Computed values

Crystal  Symmetry  System  Theory  Surface energy γ [J/m²]
GST225(010)  Cm, No. 8  slab thickness = 6.1 Å  DFT (PBE)  0.08
γ-lithium aluminium oxide(001)  -  slab thickness = 6.3 Å  PET-OMAD-S (machine-learned potential)  1.66